Computed values

Within HISS, an As dangling bond (backed by one Al, one Ga and one In) with S in place of the As near the interface of Al2O3 on As-terminated In0.5Ga0.5As(001) (interface 1 (Al$_2$O$_3$ on the upper As-terminated In$_{0.5}$Ga$_{0.5}$As(001) face), 1.1 Å into the In$_{0.5}$Ga$_{0.5}$As) (remark: one site in one model; not checked against measurements) is found to have a passivation reaction energy (negative if exothermic) exchanging atoms with orthorhombic S8 and grey As (Fermi level at mid-gap of In0.5Ga0.5As) of -1.28 eV.